Simulation summary

a-InGaZnO₄ with OH coverage of 6.9 nm⁻², surface O atom (bonded to Ga, and to Ti of the adsorbate; 0.4 Å below the adsorbate-free surface's top heavy atom) beside the adsorbed product of the step O-TiCl3* + H2O → O-TiCl2(OH)* + HCl (earlier: TiCl4 binds at O-H and loses Cl as HCl), adsorbed at a surface density of 0.86 × 10¹⁴ per cm²; r2SCAN+rVV10 (remark: one small patch, and a learned potential made the glass; the surface is metastable, as it has a lower form; the product may have lower forms); bond length O-Ga 1.87 Å; bond length O-Ti (to the adsorbate) 1.73 Å